First-principles data

When CaRhO3 (Cmcm) is calculated with DFT (r2SCAN), the 44 component of the elastic stiffness tensor in Voigt notation is 70.9 GPa, the 55 component of the elastic stiffness tensor in Voigt notation is 68.4 GPa and the 66 component of the elastic stiffness tensor in Voigt notation is 86.6 GPa.

We ran DFT (r2SCAN) on Ni<sub>5</sub>Ir (C2/m) and found that its 46 component of the elastic stiffness tensor in Voigt notation is 4.1 GPa.

When vacancy-ordered double perovskite Cs2TeCl6 (Fm-3m) is calculated with r²SCAN+rVV10, the 11 component of the elastic stiffness tensor in Voigt notation is 24.3 GPa, the 12 component of the elastic stiffness tensor in Voigt notation is 11.5 GPa and the 44 component of the elastic stiffness tensor in Voigt notation is 11.0 GPa.

We ran r²SCAN+U on NiV(BO<sub>3</sub>)<sub>2</sub> (P-1) and found that its 24 component of the elastic stiffness tensor in Voigt notation is 30.5 GPa, its 25 component of the elastic stiffness tensor in Voigt notation is 2.3 GPa, its 26 component of the elastic stiffness tensor in Voigt notation is 20.3 GPa, its 34 component of the elastic stiffness tensor in Voigt notation is -1.5 GPa, its 35 component of the elastic stiffness tensor in Voigt notation is 1.2 GPa and its 36 component of the elastic stiffness tensor in Voigt notation is 1.8 GPa.